Computed values

* SiGe (I-4m2), +3% uniaxial strain along [110]: WC E_strain 6.516 meV per atom, longitudinal stress in uniaxial tension (+) or compression (−) 3.320 GPa
* AlGaHfMoO8 (Cm, no. 8), +1.2% biaxial strain in the (010) plane: r²SCAN E_strain 3.510 meV per atom, average in-plane stress (σ_xx + σ_yy)/2 (tensile > 0) 3.910 GPa